First-principles data

Crystal  Symmetry  Case  Method  Remark  ¹³⁹La isotropic hyperfine coupling constant [MHz]  Axial component T of the ¹³⁹La A-tensor (A∥ = a_iso + 2T) [MHz]
hexagonal La₂O₃  P3̄m1  tin dopant on a lanthanum site (SnLa), charge 0, spin 1/2, about C3v symmetry, nucleus: La with 7 O at 2.35 to 2.71 Å, 3.63 Å from the atom with the most spin, mean of 3 alike  r²SCAN on HSE06 geometries  this charge is never the stable one; the isotropic part lacks core polarization  10.2  0.61